Simulation summary

Formula & Space group & Case & Functional & Remark & Result \\
\hline
HfZr2N4 & Pnma, no. 62 & - & r2SCAN meta-GGA & - & mean atomic volume 11.7 Å3/atom \\
ordered GaTe0.5S0.5 & P3m1, no. 156 & - & HSE06 hybrid DFT & - & calculated VBM–CBM gap 1.33 eV \\
NaInS2 & R-3m, no. 166 & - & perturbation theory (r2SCAN) & - & electronic dielectric constant supplied to AMSET 5.4 \\
Ag2Ta4O11 & R-3c, no. 167 & - & r2SCAN with the gap of HSE06, with independent particles & - & maximum principal long-wavelength index of refraction 2.26; oscillator energy in the single-oscillator model of refractive index dispersion 7.7 eV \\
YPt3Ge & P4mm & - & the bands' velocities (r2SCAN, with PBEsol's spin-orbit correction) & - & Drude plasma frequency calculated with r2SCAN 4.49 eV \\
Ag3VO4 & I-42m & - & r2SCAN meta-GGA & - & calculated VBM–CBM gap 0.87 eV \\
InV3O8 & P1, no. 1 & - & r2SCAN+U, with HSE06's ε∞ & - & static dielectric constant κ 15.2 \\
RuSi2 & Cmce, no. 64 & - & r2SCAN with the gap of HSE06, with independent particles & - & maximum principal long-wavelength index of refraction 4.15; oscillator energy in the single-oscillator model of refractive index dispersion 3.7 eV \\
Sc3Zr3N4 & C2/m, no. 12 & - & r2SCAN meta-GGA & - & bulk modulus B0 161 GPa \\
Ca3Ga2Ge4O14 & C2 & (100) surface & r2SCAN meta-GGA & - & VBM depth below vacuum 6.88 eV \\
ordered AlSb0.75As0.25 & P-43m, no. 215 & (331) facet & r2SCAN+rVV10 & may be polar & E_surf 0.96 J/m^2 \\
Mg2ZrSn & P4/mmm, no. 123 & - & r2SCAN meta-GGA & - & intermediate-to-maximum principal plasma frequency ratio 0.97; fraction of incident solar radiation absorbed by a flat surface 47 %; daylight transmittance at a film thickness of 200 nm 0.00 %; −ε1/ε2 at 555 nm 0.00; R at 555 nm 48 %; difference in %R between polarizations (λ = 555 nm) 6 points \\
zinc blende Ge0.5Si0.5 & - & - & G₀W₀@r2SCAN, with spin-orbit coupling where it matters, at 300 K & - & G0W0 hole density-of-states effective mass 0.56 m_0 \\
Sn2TeS & P21/m & gap: HSE06, wavelength: 589, thickness: 500 & r2SCAN+rVV10 with independent particles and HSE06's gap, where absorption reaches 1 per μm & by direct transitions alone, 0.20 eV above the indirect gap & optical absorption edge taken at α = 1 μm⁻¹ 1.00 eV \\
CdWN2 & P6_3/mmc, no. 194 & temperature: 300, grain: 50 & DFT (PBEsol) & - & relative contribution of four-phonon processes to the scattering of heat-carrying modes at 300 K, from the Boltzmann transport equation with the PBEsol functional 9.3 %; thermal-conductivity-weighted median phonon mean free path Λ50 at 300 K (Boltzmann transport, PBEsol) 102.3 nm \\
9M-BaIrO3 & - & - & time-dependent LDA & - & position of the main maximum of −Im(1/ε) in TD-DFT 28.1 eV \\